one additional Cl atom incorporated in an amorphous Ta4N matrix, averaged over cells, excluding ZPE; RPBE on rescaled r2SCAN geometries (remark: not checked against measurements; a most stable site has a host atom moved to another place, and a lower one may have been missed; a learned potential made the glass); solution energy Es per dissolved atom at the energetically preferred site, from Cl2 gas 0.10 eV